Sr3Pb5O8 (space group I4mm, no. 107) by HSE06 -> theoretical smallest direct gap 3.056 eV, median energy of the optical transitions 6.037 eV
LiAg2PCl6 (space group R3, no. 146) by HSE06+D3 -> theoretical smallest direct gap 4.449 eV